DFT results

- ordered In₀.₅Ga₀.₅Se₀.₅Te₀.₅ (P3m1), 2D sheet, 1 ML: PBEsol+D3 (remark: doubtful) ionization potential 5.34 eV
- BaAl2Te4 (P4/nbm), (100) surface, 4.2 Å film: hybrid DFT (HSE06) ionization potential 5.76 eV
- Cd₄AsSe₂I(100) slab (I4̄2m), 15.6 Å thick film: hybrid DFT (HSE06) ionization potential 5.40 eV
- ScTaCo₂Bi₂ intermetallic (Pmn2₁), (100) slab, 8.6 Å thick film: DFT (PBEsol) ionization potential 4.14 eV
- cadmium mercury zinc telluride CdHgZnTe₃ (P3m1), (112̄0) slab, 4.5 Å thick film: DFT (r2SCAN) ionization potential 5.52 eV
- platinum nickel oxide Pt₃NiO₈ (R3̄m), 2D sheet, 1 ML: rVV10 ionization potential 7.40 eV
- cesium lead chloride CsPb₂Cl₅ (Immm), (100) slab, 10.8 Å thick film: hybrid DFT (HSE06) ionization potential 6.84 eV
- rubidium silver sulfide RbAgS₃, slab cut parallel to the (001) plane, ≈10-Å-thick layer with the outermost S substituted by Te, indices in the ordered crystal's lattice basis: PBEsol+D3(BJ) ionization potential 4.77 eV
- Sn5SSe4 (C2/m), (100) surface, 6.0 Å film: hybrid DFT (HSE06) ionization potential 5.13 eV
- potassium platinum arsenide K₂PtAs₂ (Cmcm), (100) slab, 6.3 Å thick film: hybrid DFT (HSE06) ionization potential 1.93 eV
- K2HgTe2 (C2/m), (010) surface, 14.1 Å film: DFT (r2SCAN) ionization potential 4.90 eV
- cesium sodium chromium fluoride Cs₂NaCrF₆ (Fm3̄m), (110) slab, 9.2 Å thick film: DFT (PBEsol) ionization potential 4.27 eV
- Mo3S2Se3Te (Cm), sheet, 1 layer: HSE06+D3(BJ) (remark: doubtful) ionization potential 5.40 eV
- Li2ZrO3 (Cmmm), (010) surface, 19.0 Å film: vdW-DF-cx ionization potential 5.94 eV
- Sr₄BiTe₂Br(100) slab (I4/mmm), 16.4 Å thick film: r2SCAN+D3(BJ)-ATM ionization potential 3.69 eV
- indium gallium telluride InGaTe₃ (Cc), (010) slab, 19.2 Å thick film: SCAN+rVV10 ionization potential 5.47 eV